Q: What does r²SCAN on r²SCAN+rVV10 geometries give for a surface Sn atom (bonded to 5 O, and to O of the adsorbate; 1.9 Å below the adsorbate-free surface's top heavy atom) beside the adsorbed product of the step OH* + H2O2 → OOH* + H2O on hydroxylated rutile SnO2(110) (OH_t 4.7 nm⁻², OH_br 4.7 nm⁻²) (adsorbed at an areal density of 0.78/nm²) (remark: the product may have lower forms)?
A: The atoms-in-molecules (AIM) charge on Sn in the ground state is 2.53 e and the net Bader charge of the core-ionized tin atom, core-hole charge included is 2.83 e.

Q: What does rev-vdW-DF2 on r²SCAN+rVV10 geometries give for the reaction Ge-Se + H2O → Ge-OH + H-Se of one molecule with one Ge-Se bond in amorphous phase of GeSe (one bond selected for low E_product, r = 2.4 Å, θ(Ge–Se–Ge) = 94°, nearest neighbors of attacked Ge: 4 Se, of leaving Se: 2 Ge) (remark: barely checked against measurements; a learned potential made the glass; probably about 0.2 eV too low, to judge by coupled cluster on molecules; a higher saddle may lie on the way)?
A: The TS energy (relative to the isolated molecule and bare glass) is 0.83 eV and the barrier to reaction from the molecule's energetically most favourable state beside the bond is 0.99 eV.

Q: What does HSE06 ΔSCF on r²SCAN+rVV10 geometries give for a C atom (bonded to H and 2 C, and to Al of the surface; C-C 1.41 to 1.48 Å, C-surface Al 2.31 Å) of adsorbed Pt(MeCp)Me3 (with a ligand detached from its metal) on clean AlN(10-10) (adsorbed at an areal density of 1.08/nm²) (remark: not checked against measurements; partly dissociated, with a bond stretched by over 18%)?
A: The core-level C 1s binding-energy shift (relative to C bonded to H, 2 C and Pt in gaseous Pt(MeCp)Me3, 1.42, 1.43 and 2.33 Å from its heavy neighbours) is -0.82 eV.

Task: estimate the r²SCAN ΔSCF result for a hydroxyl's O at interstitial H (charge +1) in amorphous In-Ga oxide (In:Ga = 1:1) (remark: a learned potential made the glass; without the cell's charged background, about 0.2 eV higher per unit of positive charge; some sites include a lasting rearrangement of the glass).
Answer: O 1s core-level binding energy shift relative to the O average in the defect-free film, averaged over the 9 sites bonded to 1 In and 1 Ga 1.25 eV

Q: What does optB88-vdW//rev-vdW-DF2 give for Rh(acac)(CO)2* → Rh(CO)2* + acac* (acac = acetylacetonate) on Rh(211) with a preadsorbed CH3 layer of 5.6 per nm² (1.78 nm² cell, acac: acetylacetonate) (remark: the same calculation in rev-vdW-DF2 missed its lab check on clean surfaces' barriers)?
A: The activation energy (Ea) relative to the adsorbed reactant state is 0.27 eV, the Ea,app (from the gas-phase reactant) is -2.06 eV and the difference in gas-referenced transition-state energy between the covered and clean surfaces (covered − clean) is 1.66 eV.

Q: What does r²SCAN give for interstitial H in amorphous In2O3 (in cells of 150 atoms) (+1 charge state, OH with O bonded to In×3 (2.13/2.15/2.36 Å), d(H···O) = 1.44 Å to the next O) (remark: a learned potential made the glass; this method's wavenumbers just missed their lab check)?
A: The O-H stretching frequency in the harmonic approximation is 2262 cm^-1, the O–H bond length is 1.040 Å and the net charge on H by Bader partitioning is 0.63 e.

Q: What does HSE06 on r²SCAN geometries give for an In atom (bonded to 6 O at 2.08 to 2.32 Å) in non-crystalline In-Zn oxide of metal composition In:Zn = 5:1 (defect-free, melt-quenched sample 5) (remark: such values missed their lab check, which had only other elements; a learned potential made the glass)?
A: The ¹¹⁵In nuclear quadrupole coupling constant (C_Q) is 209 MHz.

Q: What does rev-vdW-DF2 on r²SCAN+rVV10 geometries give for the reaction Si-O + H2 → Si-H + H-O of one molecule with one Si-O bond in amorphous SiOₓ with x = 1.5 (modelled as Si44O66) (at one 1.66 Å bond picked for a low transition state, with the attacked Si bonded to 2 O and 2 Si, and the leaving O to 2 Si at an angle of 147° to the bond) (remark: barely checked against measurements; the glass is a bond-switching model; probably about 0.2 eV too low, to judge by coupled cluster on molecules)?
A: The TS energy (relative to the isolated molecule and bare glass) is 1.78 eV and the barrier to reaction from the molecule's energetically most favourable state beside the bond is 1.92 eV.

Task: estimate the RPBE on rescaled r²SCAN geometries result for F migration by the interstitial mechanism in Hf (P63/mmc) (remark: not checked against measurements).
Answer: classical energy barrier to three-dimensional migration (no ZPE) 1.21 eV and activation energy for three-dimensional migration including r2SCAN zero-point energy 1.21 eV

Task: estimate the rev-vdW-DF2 result for the band of the symmetric Zn-F stretch of F bonded to three Zn (6 modes per cell) on fluorinated wurtzite ZnO(0001), with 5.6 bridging F per nm² (1.1 nm² cell) (remark: not checked against measurements; the slab has an unscreened polarization field; less sure, as it couples to atoms that were held).
Answer: out-of-plane IR intensity per cell 84 km/mol

Task: estimate the r²SCAN result for the Al_Ga-O_i complex in IGZO (#10) (cation-ordered structure, total magnetic moment 1 μB for q = -1 and 0 μB for q = -2, metastable configuration at q = -2) (remark: one charge is never the lowest (negative U); the pair isn't bound at some charges; one vibration describes it poorly; such barriers missed their lab check, and real ones can be far lower).
Answer: classical barrier to electron trapping by the defect in charge state -1, from configuration-coordinate curves 0.30 eV, Marcus electron-capture barrier, q = -1 0.19 eV and Marcus barrier for hole capture in charge state -2 0.01 eV

Q: What does r²SCAN on HSE06 geometries give for the Na_Sr-Na_Sr complex in tetragonal STO (#140) (charge -1, spin 1/2, about C1 symmetry, nucleus: Na with 11 O at 2.60 to 2.97 Å, part of the defect, 6.19 Å from the atom with the most spin) (remark: this charge is never the stable one; some of the distortion may be the host's own)?
A: The ²³Na NQCC is 0.44 MHz and the spin-up minus spin-down electron count in the atom's Voronoi cell is 0.000 electrons.

Task: estimate the HSE result for the C_O-Ti_Hf complex in polar orthorhombic hafnia (#29) (charge +1, spin 1/2, on the O site with 3 Hf at a mean 2.10 Å, about C1 symmetry, nucleus: Hf with 7 O at 2.09 to 2.27 Å, 3.11 Å from the atom with the most spin) (remark: hardly checked against measurements for such a metal; this charge is never the stable one; the electron may be partly the host's own; the isotropic part lacks core polarization).
Answer: hafnium-177 hyperfine interaction tensor eigenvalue closest to zero 17.4 MHz, intermediate-magnitude principal value of the ¹⁷⁷Hf hyperfine tensor 17.8 MHz and ¹⁷⁷Hf principal hyperfine coupling constant (largest in magnitude) 21.9 MHz

Task: estimate the BEEF-vdW on rev-vdW-DF2 geometries result for an ordered monolayer of the thiol C18H38S (R-SH → RS* + ½ H2, R = octadecyl) on bare Ti(0001) (4.49 molecules per nm², 1 per cell) (remark: this kind of calculation missed its lab check; r2SCAN+rVV10's magnetism here may be an artefact; such changes were mostly too negative; without spin, though the layer may be magnetic).
Answer: overlayer-induced change in work function ΔW -1.81 eV

Task: estimate the rev-vdW-DF2 result for a bilayer of WSiGeN4 (N-Ge-N-W-N-Si-N from the bottom) on WSi2N4 in AbBcBbA BaAcAaB stacking (sites lettered from the bottom, anions in capitals, strained to a common lattice) (remark: not checked against measurements).
Answer: vertical distance between the nearest atomic planes of adjacent layers 2.858 Å, potential step (top vacuum minus bottom vacuum) 612.5 mV, interlayer shear mode frequency in the rigid-layer approximation 19.1 cm^-1 and out-of-plane rigid-layer mode frequency 27.6 cm^-1

Q: What does PBE0-D3(BJ)//ωB97X-D3(BJ) give for the gas-phase dissociation SeCl(NHtBu) → Se(NHtBu) + Cl (remark: not checked against measurements)?
A: The bond dissociation energy D_0 is 2.58 eV.

Task: estimate the rev-vdW-DF2 result for CC(O)CHC(CF2)O adsorbed on Al/Cu-terminated η2-CuAl(001) (axes b < c < a).
Answer: shortest C-Al distance (adsorbate C, surface Al) 1.93 Å, shortest C-Cu distance (adsorbate C, surface Cu) 2.02 Å, shortest O-Al distance (adsorbate O, surface Al) 1.84 Å, longest C-C bond length in the adsorbate 1.49 Å, longest C-O bond length in the adsorbate 1.34 Å and longest C-F bond length in the adsorbate 1.39 Å

Q: What does r²SCAN-D4//ωB97X-D3(BJ) give for the reactant complex of the gas-phase protolysis ZrF4 + (CH3)2NNH2 → Zr(CH3N(CH3)NH)F3 + HF (singlet) (remark: not checked against measurements)?
A: The enthalpy relative to the separated reactants at 298 K is -105.3 kJ/mol.

Task: estimate the r²SCAN+rVV10 result for the etch step (*O)SiF3 + CH3F(g) → *OCH3 + SiF4(g) (CH3F breaking the last Si-O back bond; once the site has reacted with 2 HF) on SiO2 (amorphous, F coverage 4.1 nm⁻²) (Si site with initial Si-F bond lengths of 1.56, 1.57 and 1.57 Å and Si-O of 1.60 Å, cleavage of the 1.60 Å bond, 1.45 nm² surface cell) (remark: this method missed its lab check on barriers; one patch of a glass that a learned potential made; one site of one small amorphous model; the surface is metastable, as it has a lower form).
Answer: E_act (adsorbed reactants → TS) 2.69 eV, transition state energy ETS referenced to the free reactants 2.34 eV and E(TS) − E(adsorbed products) 2.39 eV

Q: What does r²SCAN+rVV10 give for perovskite BaTiO3 with 1 Ba replaced by Ca and 1 Ti by Zr in a supercell of 8 formula units (SG R3m, 1 SQS cell, unstressed) (remark: not checked against measurements)?
A: The average Zr–ligand bond length is 2.084 Å, the shortest Zr bond length is 2.056 Å, the effective coordination number of Zr is 6, the maximum zirconium offset with respect to its site in the ideal structure is 0.08 Å and the maximum oxygen offset with respect to its site in the ideal structure is 0.09 Å.

Task: estimate the rev-vdW-DF2 result for an ordered monolayer of the thiol C4H10S (R-SH → RS* + H*, R = butyl, H* on a surface anion) on bare RuO2(110) (3.4 molecules per nm², 2 per cell) (remark: this kind of calculation missed its lab check; r2SCAN+rVV10's magnetism here may be an artefact; such changes were mostly too negative; without spin, though the layer may be magnetic).
Answer: overlayer-induced change in work function ΔW -0.84 eV

Q: What does HSE06 on r²SCAN geometries give for a Zn atom (bonded to 4 O at 1.94 to 2.02 Å) in non-crystalline Ga-Zn oxide of metal composition Ga:Zn = 1:1 (defect-free, melt-quenched sample 8) (remark: such values missed their lab check; a learned potential made the glass)?
A: The ⁶⁷Zn quadrupole coupling constant (C_Q) is -13.5 MHz.

Task: estimate the r²SCAN result for Ir interstitial in a-Al2SiO5 (in charge state +3, EF = (E_VBM + E_CBM)/2, averaged over the most favourable site per cell) (remark: not checked against measurements; a learned potential made the glass).
Answer: insertion energy relative to bulk Ir 6.99 eV and insertion energy relative to an isolated Ir atom -0.12 eV

Task: estimate the r²SCAN+rVV10//rev-vdW-DF2 result for the reaction AlCpI* → Al(Cp)* + I* on Al/Cu-terminated θ-CuAl2(101) (remark: this method puts whole depositions too far uphill).
Answer: ΔrE for separately adsorbed species -0.38 eV